Simulation summary

formula  case  method  remark  result
the gas-phase abstraction Ru(C2H5)Cp(CO)2 + CH3 → Ru(C2H4)Cp(CO)2 + CH4  -  PW6B95-D3(BJ)//ωB97X-D3(BJ)  the same calculation in ωB97M-V missed its lab check on transition metals' reaction enthalpies  enthalpy of reaction at 298 K -67.4 kJ/mol
gas-phase formation of Ir(C2H5)(acac)I(CO)2 from Ir(acac)(CO)2 and CH3CH2I via oxidative addition  acac: acetylacetonate  PBE0-D3(BJ)//ωB97X-D3(BJ)  the same calculation in ωB97M-V missed its lab check on transition metals' reaction enthalpies; the path may end in a higher isomer of the product  enthalpy of reaction at 298 K -70.8 kJ/mol
gas-phase ligand-exchange reaction TaI5 + Al(CH3)2Cl → TaClI4 + Al(CH3)2I  -  ωB97M-V//ωB97X-D3(BJ)  not checked against measurements  enthalpy of reaction at 298 K -6.2 kJ/mol; Gibbs free energy of the products relative to the reactants at 100 °C and 1 bar -10.2 kJ/mol; Gibbs free energy of the products relative to the reactants at 200 °C and 1 bar -11.6 kJ/mol; Gibbs free energy of the products relative to the reactants at 300 °C and 1 bar -13.0 kJ/mol; Gibbs free energy of the products relative to the reactants at 400 °C and 1 bar -14.6 kJ/mol
the gas-phase reaction Ga(OEt)3 + H2O → Ga(OH)(OEt)2 + EtOH  -  r2SCAN-D4//PBE0-D3(BJ)  not checked against measurements  reaction enthalpy at 298 K 1.2 kJ/mol
gas-phase ligand-exchange reaction MoOCl3 + SiH(CH3)3 → MoH(O)Cl2 + SiCl(CH3)3  -  ωB97M-V//ωB97X-D3(BJ)  not checked against measurements  enthalpy of reaction at 298 K -35.0 kJ/mol; Gibbs free energy of the products relative to the reactants at 100 °C and 1 bar -34.5 kJ/mol; Gibbs free energy of the products relative to the reactants at 200 °C and 1 bar -34.9 kJ/mol; Gibbs free energy of the products relative to the reactants at 300 °C and 1 bar -35.4 kJ/mol; Gibbs free energy of the products relative to the reactants at 400 °C and 1 bar -36.1 kJ/mol
gas-phase reaction Al(CH3CH2CH2CH2)(CH3)2 → Al(CH3) + CH3CH2CH2CH2CH3  -  CCSD(T)//PBE0-D3(BJ)  not checked against measurements  reaction enthalpy at 298 K 136.5 kJ/mol
gas-phase reaction HCl + cyclo[OSiH2OSiH2OSiH2] → HOSiH2OSiH2OSiH2Cl  second reactant: a molecular model of a siloxane ring of three Si; surface modeled: silica  PBE0-D3(BJ)//ωB97X-D3(BJ)  not checked against measurements  enthalpy of reaction at 298 K -14.2 kJ/mol
gas-phase protolysis Ir(EtCp)(chd) + N2H4 → Ir(NH2NH)(chd) + EtCpH  EtCpH: 1-ethylcyclopentadiene, chd: 1,3-cyclohexadiene  PBE0-D3(BJ)//ωB97X-D3(BJ)  the same calculation in ωB97M-V missed its lab check on transition metals' reaction enthalpies  enthalpy of reaction at 298 K 157.5 kJ/mol
gas-phase reaction SnMe3(NiPr2) → SnMe3(NHiPr) + propene  -  ωB97M-V//PBE0-D3(BJ)  not checked against measurements  reaction enthalpy at 298 K 62.9 kJ/mol; ΔG_r at 298 K and 1 bar 5 kJ/mol; ΔG_r at 500 K and 1 bar -34 kJ/mol; ΔG_r at 700 K and 1 bar -72 kJ/mol
gas-phase reaction Al(CH3CH(CH2)CH3)2Cp → Al(CH3CH(CH2)CH3)2 + Cp  -  RPBE//PBE0-D3(BJ)  not checked against measurements  reaction enthalpy at 298 K 264.7 kJ/mol
gas-phase reaction SiI(CH3)3 → C2H6 + SiICH3  -  PBE0-D3(BJ)  not checked against measurements  reaction enthalpy at 298 K 246.8 kJ/mol; ΔS_reaction (T = 298 K, P = 1 bar) 162 J/(mol K)
gas-phase reaction HfCl3(NiPr2) → HfCl3(NHiPr) + propene  -  ωB97M(2)//PBE0-D3(BJ)  not checked against measurements  reaction enthalpy at 298 K 84.1 kJ/mol
the gas-phase reaction Al(CH3CH(CH2)CH3)2I → AlI + CH3CH(CH3)CH2CH2CH(CH3)CH3  -  ωB97M(2)//PBE0-D3(BJ)  not checked against measurements  reaction enthalpy at 298 K 88.2 kJ/mol
gas-phase reaction AlH(CH3)F → Al(CH2)F + H2  -  rev-vdW-DF2//PBE0-D3(BJ)  not checked against measurements  reaction enthalpy at 298 K 280.1 kJ/mol
gas-phase reaction Al(MeCp)I2 → AlHI2 + cyclo[C(CH2)CHCHCHCH]  -  CCSD(T)//PBE0-D3(BJ)  not checked against measurements  reaction enthalpy at 298 K 196.2 kJ/mol
the gas-phase ligand exchange AlCl3 + Al(C2H5)3 → Al(C2H5)Cl2 + Al(C2H5)2Cl  -  r2SCAN-D4//ωB97X-D3(BJ)  not checked against measurements  enthalpy of reaction at 298 K -38.0 kJ/mol